First-principles data

* extra K atom in amorphous fluorosilicate glass (SiOF) with 7% F, q = +1, average of the lowest-energy sites of the cells: DFT (r2SCAN) (remark: this method missed its lab check; the glass is a bond-switching model) first-neighbour distance of the K atom 2.69 Å
* an extra K atom in amorphous GeO2, charge +1, mean over cells' lowest sites: DFT (r2SCAN) (remark: this method missed its lab check; a learned potential made the glass) first-neighbour distance of the K atom 2.88 Å
* K atom dissolved interstitially in amorphous WO<sub>3</sub>, q = +1, average of the lowest-energy sites of the cells: DFT (r2SCAN) (remark: this method missed its lab check; a learned potential made the glass) first-neighbour distance of the K atom 2.63 Å
* one excess K atom in hydrogenated a-SiCN at 21 at.% H, q = +1, average of the lowest-energy sites of the cells: DFT (r2SCAN) (remark: this method missed its lab check; the glass is a bond-switching model; the guest binds to a flaw of the glass in some cells) first-neighbour distance of the K atom 2.58 Å
* an extra K atom in phosphosilicate glass with one P to eight Si, charge +1, mean over cells' lowest sites: DFT (r2SCAN) (remark: this method missed its lab check; the glass is a bond-switching model) first-neighbour distance of the K atom 2.60 Å
* extra K atom in organosilicate glass (SiCOH) with CH<sub>2</sub> as a quarter of its bridges, q = +1, average of the lowest-energy sites of the cells: DFT (r2SCAN) (remark: this method missed its lab check; the glass is a bond-switching model) first-neighbour distance of the K atom 2.63 Å